polar orthorhombic (space group No. 29) Hf0.5Zr0.5O2 co-substituted with Al (6.25% of cation sites) and Ce (3.12% of cation sites) plus compensating O-site vacancies (1.56% of O sites), zero stress, single Zr15Hf14Al2CeO63 SQS, homogeneous polarization switching via the tetragonal phase by PBEsol (remark: not checked against measurements; the tetragonal structure is distorted) → polarization switching barrier 33.4 meV per formula unit, E_reversed − E_initial (dopants fixed in place) 15.6 meV per formula unit, ½ΔP on switching, c-axis component 46.3 μC cm⁻²